At the DFT (r2SCAN) level, a GaNi3Si2(10-10) slab (space group P6/mmm) (NSP calculation) shows a work function of 4.8 eV.
According to DFT (r2SCAN), an Al4Mn2Lu(110) slab (space group I4/mmm) has a work function of 3.6 eV.